First-principles data

* cassiterite (SnO₂), Bᵢ: DD-RSH-CAM distance from the B atom to its nearest neighbour, O (charge +3) 1.49 Å
* HfN (Fm-3m), randomly placed O atoms on N sites, 2.9 per 100 lattice sites, or 6% of the N sites, atoms at rest, averaged over directions: PBEsol + Kubo-Greenwood (remark: not checked against measurements) residual resistivity 8.5 μΩ cm, residual resistivity per defect concentration 2.9 μΩ cm per % of sites
* B1 TiC, F_{C}: PBEsol (remark: not checked against measurements) change in formation energy at a hydrostatic volume change of -1.5% 75 meV, change in formation energy at a hydrostatic volume change of +1.5% -78 meV, change in formation energy at -2% biaxial strain in the (001) plane 156 meV, change in formation energy at +2% biaxial strain in the (001) plane -159 meV, change in formation energy at -1% strain under uniaxial stress along [100] 33 meV, change in formation energy at +1% strain under uniaxial stress along [100] -32 meV
* amorphous In-Zn oxide (In:Zn = 1:3), O atom (bonded to 1 In and 3 Zn at 1.96 to 2.08 Å), defect-free, quenched sample 1: r2SCAN with semicore states (remark: such values missed their lab check; a learned potential made the glass) quadrupole coupling C_Q of ¹⁷O 2.76 MHz
* Ni(cyclo[CCHCHCHCH])(NO) adsorbed on Si-terminated NiSi2(111): rev-vdW-DF2 net Bader charge on the adsorbate -2.24 e, work function change on adsorption (one adsorbate per 1.15 nm²) -0.19 eV, highest harmonic wavenumber of the adsorbate 3152 cm-1
* the reaction Ta(C2H5)F4* → TaF4* + C2H5* on Al-terminated Al3Ta(110): r2SCAN+rVV10//rev-vdW-DF2 (remark: the same calculation in rev-vdW-DF2 missed its lab check; the saddle has no imaginary mode on a rigid slab; the saddle is mainly another motion than the bond's breaking) activation barrier from the adsorbed reactant 0.60 eV
* a single Hf adatom on monolayer MoS2: PBEsol (remark: the same calculation in r2SCAN+rVV10 missed its lab check on metal adatoms; the adatom is metastable, as it's lower once it enters or rearranges the surface) adsorption energy from the free atom (negative if bound) -3.357 eV
* Si(100)-(2×1) passivated with one H per dimer atom (two per dimer), etch step (*Si)2(*SiH)SiH + HCl(g) → (*Si)2(*SiH)SiCl + H2(g) (HCl replacing H), 1.18 nm² cell: ωB97M-V//r2SCAN+rVV10 (remark: r2SCAN+rVV10 missed its lab check on barriers) activation barrier (from the adsorbed state) 1.37 eV, transition-state energy (relative to the separated reactants) 1.18 eV, reverse barrier (from the adsorbed products) 2.04 eV, overall barrier (largest rise from any state to a later one, desorption included) 1.37 eV